Compound, Space group, Method, G-modulus [GPa], Elastic modulus [GPa]
CaCdHf2O6, "R-3, rhombohedral", DFT (r2SCAN), 57, 151